Calculated properties

LDA gives Ga2GeTe (space group I-42d, No. 122) a mean atomic volume of 25.6 Å^3/atom.
PBEsol predicts that Ba2Au3Ge (space group Pmm2) has a B_0 of 52 GPa.
LDA predicts that Ni3Ta8C (space group P422, No. 89) (at the lattice parameters of Ta8Si3C) has a density of electronic states g(E) within roughly 0.4 eV on either side of the Fermi level of 0.880 states/eV per atom.
LDA predicts that HfGe2N4 (space group I-42d, No. 122) has an ε_∞ (isotropic average) of 7.088, a polarization-averaged long-wavelength refractive index of 2.662 and a birefringence Δn (n_e − n_o) of -0.071.